Computed values

bixbyite Y₂O₃, N–Si complex (N(O)–Si(Y)), q = 0, point group C1 by PBEsol at r²SCAN's lattice => bond length N-Si (at the defect) 1.752 Å, mean distance from Si to 3 O neighbours (for the defect's Si) 1.739 Å